{"compound": "InAl₃BAs₅(11-20) slab", "space_group": "R3m", "system": "d_slab = 7.9 Å", "method": "PBEsol", "E_vac − E_VBM [eV]": 5.13}
{"compound": "NaLiBe₂P₂(11-20) slab", "space_group": "P-3m1", "system": "d_slab = 3.6 Å", "method": "PBEsol+D3(BJ)", "E_vac − E_VBM [eV]": 4.20}
{"compound": "BaAl₂Te₄(100) slab", "space_group": "P4/nbm", "system": "d_slab = 4.2 Å", "method": "LDA", "E_vac − E_VBM [eV]": 5.41}
{"compound": "CaYAgS₃(001) slab", "space_group": "P2₁/m", "system": "d_slab = 8.8 Å", "method": "HSE06", "E_vac − E_VBM [eV]": 5.70}